Simulation summary

AlN in P63mc, inversion domain boundary of the type IDB* on (10-10), with 10×10²⁰ free electrons per cm³ by LDA on r²SCAN geometries (remark: not checked against measurements) → fault energy per unit area 262 mJ/m²
H2O2-induced oxidation in water of the In–P linkage in an InCl2(H2O)–PH2 cluster representing InP, 3 further explicit waters, etchant at 1 mol/L, multistep oxidation by ωB97M-V/C-PCM//B3LYP-D4 (remark: this method missed its lab check; the change with temperature is unreliable; probably too high, as this functional overestimates saddles with a long O-O bond; the metal has fewer neighbors than in many solids, so may react far more easily than its film; the metal may hold too few waters; ωB97M-V's barriers on metals are below measured ones) → lg(k/s⁻¹) per bond from Eyring theory at 80 °C and c(etchant) = 1 mol/L -2.7
the reaction SiIN(C(CH3)(NCH3))(CH3)* → SiN(C(CH3)(NCH3))(CH3)* + I* on Co/Si-terminated CoSi(100) by harmonic transition-state theory on optB88-vdW//rev-vdW-DF2 (remark: the same calculation in rev-vdW-DF2 missed its lab check on barriers; an adsorbate has partly split; close to its periodic image, so may depend on the cell's size) → log10 of the forward rate coefficient in s⁻¹ at 200 °C 10.9, log10 of the forward rate coefficient in s⁻¹ at 300 °C 11.2, log10 of the forward rate coefficient in s⁻¹ at 400 °C 11.5
dissociation of adsorbed OH into H* and O* on Rh(211) at an O precoverage of 7.5 nm⁻², 1.07 nm² cell by harmonic transition-state theory on optB88-vdW//rev-vdW-DF2 (remark: the same calculation in rev-vdW-DF2 missed its lab check on clean surfaces' barriers) → log10 of the forward rate coefficient in s⁻¹ at 200 °C 1.4, log10 of the forward rate coefficient in s⁻¹ at 300 °C 3.5, log10 of the forward rate coefficient in s⁻¹ at 400 °C 4.9, base-10 logarithm of the per-site reverse rate constant in s⁻¹ at 300 °C and unit coverages 10.8
amorphous In-Ga-Zn-O (In:Ga:Zn = 4:2:3), Ga atom (bonded to 4 O; 2.87 Å from the defect) at an O vacancy (charge 0; the missing O was bonded to 1 In and 2 Ga; nearest metals Ga at 1.5 Å, In at 1.7 Å, Ga at 2.9 Å, In at 3.0 Å and Zn at 3.2 Å) by LAK on r²SCAN geometries (remark: such values missed their lab check; a learned potential made the glass) → ⁷¹Ga quadrupole coupling C_Q (eQV_zz/h) 35.2 MHz
ZrO2:Bi (Pca2₁, 18.8% cation-site substitution, 4.69% of O sites vacant for charge balance), stress-free, one quasi-random Zr26Bi6O61 cell, single domain, axis 1 the long one and 3 along the polarization as counted from fluorite by r²SCAN (remark: not checked against measurements; a more distorted form of the stress-free polar phase is lower; uncertain, as one strain is very soft) → piezoelectric strain constant d33 1.9 pm/V, piezoelectric strain constant d31 -5.3 pm/V, piezoelectric strain constant d32 -9.0 pm/V, piezoelectric strain constant d15 -10.9 pm/V, piezoelectric strain constant d24 5.0 pm/V
bare Si(100), with buckled dimers (p(2×2)), N atom (bonded to 2 C and Si) of intact adsorbed SiH(NMe2)3, coverage 0.85 per nm² by r²SCAN on r²SCAN+rVV10 geometries (remark: at best metastable, as a reacted form is lower) → Bader atomic charge q(N) in the electronic ground state -1.56 e, QTAIM charge of N in the presence of the core hole, including the hole's charge -1.35 e, Bader electron gain ΔN of the adsorbate in response to core ionization (overestimates the transferred charge) 0.22
amorphous phase of InGaZnO4 (3 K/ps quench), In atom (with a share of the trapped electrons; neighbours O at 2.04, 2.18, 2.23, 2.34 and 2.59 Å; nearest metal Zn at 2.65 Å; 2.31 Å from the defect) at an O vacancy (charge 0; the missing O was bonded to 1 In, 1 Ga and 2 Zn; nearest metals Zn at 1.4 Å, Zn at 1.7 Å, In at 2.3 Å, Ga at 2.7 Å and Ga at 3.1 Å) by r²SCAN (remark: such values missed their lab check, which had only other elements; a learned potential made the glass; includes a lasting rearrangement of the glass; the sign means little, as η is near 1) → ¹¹⁵In NQCC (C_Q) 365 MHz, asymmetry parameter η of the electric field gradient tensor 0.93